Within r2SCAN ΔSCF on r2SCAN+rVV10 geometries, a C atom (in C6H19N3OTa; bonded to 3 H and N; one of 6 alike) of the adsorbed product of the step O-Ta(NMe2)4* + H2O → O-Ta(NMe2)3(OH)* + HNMe2 (earlier: Ta(NMe2)5 binds at O-H and loses NMe2 as HNMe2) on α-cristobalite SiO2(101) with 4.9 single silanols per nm² (coverage 0.61 per nm²) (remark: not checked against measurements; the product may have lower forms) is found to have a core-level C 1s binding-energy shift (relative to C bonded to 3 H and N in gaseous Ta(NMe2)5) of 0.62 eV, an initial-state part of the C 1s shift (relative to C bonded to 3 H and N in gaseous Ta(NMe2)5) of 1.02 eV and a final-state (screening) part of the C 1s shift (relative to C bonded to 3 H and N in gaseous Ta(NMe2)5) of -0.40 eV.